DFT results

Zr$_{2}$Au$_{6}$In [C2/m] was studied in r²SCAN, where its density of states at the Fermi energy including spin-orbit interaction equals 0.29 per eV per atom.
Within r²SCAN, LaTa$_{3}$O$_{9}$ [C2/m] is found to have an elastic stiffness C46 of 4.4 GPa.
Within r2SCAN+U+rVV10, NaSnVCl6 [P-31c] is found to have a V-projected spin moment magnitude from a calculation with spin-orbit coupling of 1.75 Bohr magnetons.
CeCdTl [P63/mmc] was studied in r²SCAN, where its thallium 6s occupation number per atom equals 1.4, its occupied Tl 6s band centre relative to E$_{F}$ equals -6.81 eV, its thallium 6p occupation number per atom equals 2.7 and its occupied Tl 6p band centre relative to E$_{F}$ equals -1.75 eV.
KTl$_{2}$Br$_{4}$ [P2/m] was studied in r2SCAN+rVV10, where its electron DOS effective mass equals 2.3 m₀, its effective density of states in the conduction band at room temperature equals 8.8e+19 per cm³, its energy offset of the next same-spin conduction band equals 3.03 eV, its effective hole mass equals 4.6 m₀, its density of states effective mass of holes equals 8.2 m₀ and its 300 K effective density of valence-band states N$_{V}$ equals 5.9e+20 per cm³.
BaNb$_{2}$Xe$_{5}$F$_{22}$ [Fmmm] was studied in HSE, where its calculated E$_{gap}$ equals 4.71 eV.
YScMgCo [P4mm] was studied in r²SCAN, where its Co quadrupolar coupling constant C$_{Q}$ (absolute value) equals 7.12 MHz and its highest zero-field quadrupole resonance frequency of the Co nuclei equals 1.52 MHz.
Within r2SCAN+rVV10 shifted to the HSE06 gap, In2SBr [C2/m] is found to have a long-wavelength refractive index of 2.62, an optical permittivity ε$_{opt}$ of 6.88, an index of refraction n for 589 nm light of 3.05, an optical anisotropy Δn in the long-wavelength limit of 0.280, a birefringence at 589 nm of 0.605 and a lowest photon energy with direct absorption coefficient α$_{dir}$ ≥ 1 μm⁻¹ of 1.93 eV.
Within r²SCAN, Mg2Pt5Ga [Pbam] is found to have a platinum 5d occupation number per atom of 9.2, an occupied Pt 5d band centre relative to E$_{F}$ of -3.17 eV, a gallium 4s occupation number per atom of 1.2, an occupied Ga 4s band centre relative to E$_{F}$ of -7.50 eV, a gallium 4p occupation number per atom of 2.5 and an occupied Ga 4p band centre relative to E$_{F}$ of -4.14 eV.
ScNbSnC [P$\bar{6}$m2] was studied in r²SCAN, where its real part of the dielectric function at 633 nm equals 0.48 and its ε″(633 nm) equals 19.
PtAl$_{3}$ [Cmcm] was studied in r²SCAN, where its DOS(E$_{F}$) equals 0.27 per eV per atom.
Within r2SCAN+rVV10, KTaBr$_{3}$Cl$_{3}$ [R3m] is found to have a m$_{e}$* (∥ ab) of 1.6 m₀ and an electron effective mass along [001] of 1.6 m₀.
Within r2SCAN+rVV10, Sb$_{2}$Se [P1] is found to have a m$_{e}$* (15° from [1$\bar{1}$0]) of 0.15 m₀, a m$_{e}$* (24° from [101]) of 0.30 m₀ and a m$_{e}$* (4° from [11$\bar{1}$]) of 1.3 m₀.
Within r2SCAN+rVV10, Rb$_{2}$PbO$_{2}$ [P$\bar{1}$] is found to have a mean Bader charge on rubidium atoms of 0.81 e, a mean Bader charge on lead atoms of 0.99 e and a mean Bader charge on oxygen atoms of -1.30 e.
Within r²SCAN, Rb2NpRu3O12 [P2] is found to have a μ_0M_s of 0.039 T and a spin polarization at the Fermi level of -5 %.
Within r²SCAN, K2Ga3 [I4/mmm] is found to have an electron band mass of 0.28 m₀.
HfRh$_{5}$ [Cmmm] was studied in r²SCAN, where its shear elastic modulus equals 125 GPa, its Young's modulus E equals 321 GPa, its Poisson's ratio (μ) equals 0.28, its ρ equals 13.1 g/cc, its K equals 249 GPa and its universal anisotropic index equals 0.39.
Within r2SCAN+rVV10, Ce1 I8 Rb1 Tl2 [No. 2] is found to have a magnetic moment per atom of 0.02 μ_B/atom.
Na$_{3}$Al(SO$_{4}$)$_{3}$ [R$\bar{3}$] was studied in r²SCAN, where its aluminum 3p occupation number per atom equals 0.8, its normalized first moment of the occupied Al 3p projected density of states about the VBM equals -6.77 eV, its sulfur 3p occupation number per atom equals 1.2, its normalized first moment of the occupied S 3p projected density of states about the VBM equals -6.09 eV, its oxygen 2p occupation number per atom equals 4.9 and its normalized first moment of the occupied O 2p projected density of states about the VBM equals -2.77 eV.
V$_{7}$W$_{6}$ [R$\bar{3}$m] was studied in r²SCAN, where its plasma frequency ω$_{p}$ equals 2.78 eV, its Fermi-surface rms average of v$_{F}$ equals 2.58 ×10⁵ m/s, its electrical resistivity times electron MFP equals 18.0 ×10⁻¹⁶ Ω m², its minimum plasma energy ħω_p equals 2.49 eV, its maximum Drude plasma frequency equals 2.91 eV and its ρ$_{0λ}$ along the best axis equals 15.8 ×10⁻¹⁶ Ω m².
Within r²SCAN, Na2BaPu2O7 [I4/mmm] is found to have a m$_{h}$* (ab plane) of 2.8 m₀ and a hole effective mass along the c axis of 13 m₀.
NiGaTeO6 [P-31c] was studied in r2SCAN+U, where its rate of change of the band gap with pressure equals -21.1 meV/GPa, its calculated slope of E$_{g}$ versus the natural logarithm of volume equals 3.00 eV, its calculated derivative of the smallest direct gap with respect to ln V equals 3.10 eV, its relative change in magnetic moment per unit volumetric strain, (dM/M)/(dV/V) equals 0.25 and its K equals 142 GPa.
Within r²SCAN, CsBa(CO$_{3}$)$_{2}$ [C2/c] is found to have an average atomic basin volume of cesium from Bader analysis of 36.4 Å3, an average atomic basin volume of barium from Bader analysis of 25.5 Å3, an average atomic basin volume of carbon from Bader analysis of 3.4 Å3 and an average atomic basin volume of oxygen from Bader analysis of 18.2 Å3.
VFe$_{2}$Zn [Fm$\bar{3}$m] was studied in r²SCAN, where its relative change in magnetic moment per unit volumetric strain, (dM/M)/(dV/V) equals 1.22 and its K equals 130 GPa.
MnAu$_{14}$Zn [Amm2] was studied in r²SCAN, where its magnetic moment per atom equals 0.00 μ_B/atom.
Within HSE, Cs3 F8 U1 [No. 186] is found to have a calculated E$_{gap}$ of 3.81 eV.
Within r²SCAN, Ag$_{3}$AmS$_{3}$ [R$\bar{3}$] is found to have a formation energy of -0.78 eV per atom.
Within r²SCAN, Sc6SnSe5 [C2/m] is found to have a volume-normalized absorption cross section of a small nanosphere in water (400–700 nm) of 22 μm²/μm³ and a volume-normalized absorption cross section of a small nanosphere in water (700–1350 nm) of 16 μm²/μm³.
Within r²SCAN, CaRuO4 [I41/amd] is found to have an average atomic basin volume of calcium from Bader analysis of 11.6 Å3, an average atomic basin volume of ruthenium from Bader analysis of 12.5 Å3 and an average atomic basin volume of oxygen from Bader analysis of 16.1 Å3.
Within r²SCAN, Ca2ZrTiSi2O10 [P-1] is found to have a formation energy of -3.38 eV per atom.
Li$_{2}$B$_{2}$S$_{5}$ [Cmcm] was studied in r²SCAN, where its B quadrupolar coupling constant C$_{Q}$ (absolute value) equals 2.30 MHz and its highest zero-field quadrupole resonance frequency of the B nuclei equals 1.16 MHz.
Ca3Cu6Ga5 [Immm] was studied in r²SCAN, where its formation energy equals -0.33 eV per atom.